{"formula": "CuI + SiCl3 → Cu + SiCl3I abstraction channel in the gas phase", "xc": "PBE0-D3(BJ)//ωB97X-D3(BJ)", "remark": "the same calculation in ωB97M-V missed its lab check on transition metals' reaction enthalpies", "reaction enthalpy at 298 K [kJ/mol]": -32.3}
{"formula": "orthorhombic titanium disilicide (TiSi2)", "sg": "Fddd", "case": "interstitial argon (Ar_i), Ar kicks one Si atom off its site and occupies it, Ar pressure of 1 bar, assuming no compound formation", "xc": "PBEsol on rescaled r²SCAN geometries", "remark": "not checked against measurements; the small cell strains the interstitial, raising its energy", "log10 of the solubility in Ar atoms per host atom (100 °C)": -122.7, "log10 of the solubility in Ar atoms per host atom (400 °C)": -71.1, "log10 of the solubility in Ar atoms per host atom (800 °C)": -47.1}
{"formula": "gaseous Hf(CH3)3Cl", "xc": "ωB97X-D3(BJ)", "dipole moment [D]": 1.67}
{"formula": "bare germanium (001) surface with a 2×1 reconstruction", "case": "band of the Si-H stretch of SiH bonded to two Cl and Ge (one mode per cell) at the reacting site after the step SiH2Cl2(g) → SiHCl2* + H* (at the two atoms of one dimer (bare Ge and bare Ge)), 2.6 nm² surface cell", "xc": "DFT-PBEsol", "remark": "not checked against measurements; the product may have lower forms", "infrared intensity (per cell, field normal to the surface) [km/mol]": 0.9}
{"formula": "interstitial H near the interface of SiO2 on the polar faces of 4H-SiC (model 3)", "case": "0.1 Å into the amorphous SiO2 from interface 2, the C face, (000-1), of 4H-SiC against SiO2, bonded to 1 C at charge +1, bonded to 1 Si at charge -1, Fermi level at the VBM of 4H-SiC, against H2 molecules", "xc": "DFT-HSE06", "remark": "one site in one model; its depth differs with its charge; not checked against measurements", "formation energy (charge -1) [eV]": 3.80}
{"formula": "reaction Ir(MeCp)(cod)* → Ir(cyclo[C(CH2)CHCHCHCH])(cod)* + H* on Ir(111) precovered with 5.6 CO per nm²", "case": "1.61 nm² cell, cod: 1,5-cyclooctadiene", "xc": "optB88-vdW//rev-vdW-DF2", "remark": "the same calculation in rev-vdW-DF2 missed its lab check on clean surfaces' barriers", "activation barrier from the adsorbed reactant [eV]": 0.88, "energy of the transition state less that on the clean surface, both relative to the gas [eV]": 0.20}
{"formula": "gas-phase fragmentation Nb(i-C3H7)Cl4 → NbCl4 + i-C3H7", "xc": "B2GP-PLYP-D3(BJ)//ωB97X-D3(BJ)", "remark": "not checked against measurements", "bond dissociation energy at 0 K [eV]": 1.57}
{"formula": "bare α-Al2O3(0001)", "case": "ordered monolayer of the phosphonic acid C11H26NO3P (R-PO(OH)2 → RPO3H* + H*, R = 11-aminoundecyl, H* on a surface anion), 3.41 molecules per nm², 2 per cell", "xc": "rev-vdW-DF2", "remark": "this kind of calculation missed its lab check; such tilts were far too large; protons moved, so the layer isn't quite the equation's product; includes a rearrangement of the surface", "mean tilt of the tails from the surface normal [degrees]": 53.5}
{"formula": "gaseous SiMe3(NMe2)", "case": "name: (dimethylamino)trimethylsilane (DMATMS)", "xc": "G0W0@ωB97X-D3(BJ)//ωB97X-D3(BJ)", "remark": "not checked against measurements", "binding energy of occupied level 12 (counted from the highest, with levels of like energy grouped) [eV]": 20.4, "binding energy of occupied level 13 (counted from the highest, with levels of like energy grouped) [eV]": 21.9, "binding energy of occupied level 14 (counted from the highest, with levels of like energy grouped) [eV]": 22.8, "binding energy of occupied level 15 (counted from the highest, with levels of like energy grouped) [eV]": 22.9, "binding energy of occupied level 16 (counted from the highest, with levels of like energy grouped) [eV]": 27.5}
{"formula": "hexagonal GaN (P63mc) with Zr substituting for 6.25% of the Ga atoms (2.7×10²¹ cm⁻³)", "case": "without spin-orbit coupling, periodic arrangement of neutral dopant atoms, undoped bulk r2SCAN cell dimensions", "xc": "TASK on r²SCAN geometries", "remark": "not checked against measurements; dopant states pin the Fermi level, so the carrier count is an estimate", "shift of the valence band edge on doping (aligned at the host's cores) [eV]": -0.131, "spectral weight kept by the valence band edge [%]": 84, "share of the valence band edge on Zr [%]": 0.3, "spin splitting of the valence band edge (minority minus majority) [eV]": 0.002, "shift of the conduction band edge on doping (aligned at the host's cores) [eV]": -0.046, "spectral weight kept by the conduction band edge [%]": 94}
{"formula": "non-crystalline In–Ga–Zn oxide with [In]:[Ga]:[Zn] = 1:4:1", "case": "O atom (bonded to 3 Ga; 3.54 Å from the defect) at interstitial H (charge -1; as a hydroxyl; nearest metals Zn at 2.4 Å, Ga at 2.5 Å, Zn at 2.6 Å, Ga at 2.6 Å and In at 3.1 Å)", "xc": "DFT-r2SCAN", "remark": "such values missed their lab check; a learned potential made the glass; metals trap two of the electrons, and in HSE06 such forms are almost never as stable as charge +1; includes a lasting rearrangement of the glass", "quadrupole coupling C_Q of ¹⁷O [MHz]": 6.16, "field-gradient asymmetry η": 0.18}
{"formula": "lone P atom on free-standing monolayer h-BN with a hexagonal hole made by removing the six atoms of one ring", "xc": "r²SCAN+rVV10", "remark": "not checked against measurements; roughly relaxed, and needn't be a minimum or a saddle", "energy relative to the free atom (held at the neck of the widest channel) [eV]": -1.79}
{"formula": "MoCl5 + HBr → MoBrCl4 + HCl protolysis transition state in the gas phase", "case": "doublet PES", "xc": "ωB97X-D3(BJ)", "Mo-Cl distance (breaking bond) [Å]": 2.51, "Mo-Cl Mayer bond order (breaking bond)": 0.68, "H-Br distance (breaking bond) [Å]": 1.64, "H-Br Mayer bond order (breaking bond)": 0.53, "Mo-Br distance (forming bond) [Å]": 2.71, "Mo-Br Mayer bond order (forming bond)": 0.60}
{"formula": "Hf0.5Zr0.5O2:(Sr,Ta) in the polar Pca2₁ phase, on 6.25% and 12.5% of cation sites respectively", "case": "zero pressure, one Hf13Zr13Ta4Sr2O64 SQS", "xc": "r²SCAN+rVV10", "mean Born effective charge of Ta [e]": 6.22, "mean Born effective charge of Hf [e]": 5.29, "mean Born effective charge of Zr [e]": 5.35, "mean Born effective charge of Sr [e]": 2.64, "mean Born effective charge of O [e]": -2.63}
{"formula": "amorphous In-Ga-Zn oxide (In:Ga:Zn = 4:2:3)", "case": "O atom (bonded to 1 In and 2 Ga; 2.60 Å from the defect) at an O vacancy with one H 3.7 Å away (charge -1; as H on metal; the missing O was bonded to 1 In, 1 Ga and 2 Zn; the metals nearest to the vacant site are Zn at 1.6 Å, In at 2.0 Å, In at 2.2 Å, Zn at 2.3 Å and Ga at 3.0 Å)", "xc": "LAK on r²SCAN geometries", "remark": "such values missed their lab check; a learned potential made the glass; it may ionize in a larger cell; metals trap two of the electrons, and in HSE06 such forms are almost never as stable as charge +1", "quadrupole coupling C_Q of ¹⁷O [MHz]": 4.77}
{"formula": "clean β-Si3N4(0001) slab", "case": "surface N atom (bonded to 3 Si; 0.4 Å below the adsorbate-free surface's top heavy atom; N-Si 1.73 to 1.93 Å) beside reacted MoF6 (split into F3Mo (on N) and 3 × F (on Si)), areal coverage of 0.67 per square nanometer", "xc": "r²SCAN ΔSCF on r²SCAN+rVV10 geometries", "remark": "its lab check passed, but had no case like this; the surface is metastable, as it has a lower form; other products may be lower", "core-level N 1s binding energy (from the vacuum level of the adsorbate-free surface, calibrated to one measured line) [eV]": 402.70, "core-level N 1s binding-energy shift (relative to the substrate's own line) [eV]": 0.06, "initial-state part of the N 1s shift (relative to the substrate's own line) [eV]": 0.35, "final-state (screening) part of the N 1s shift (relative to the substrate's own line) [eV]": -0.29}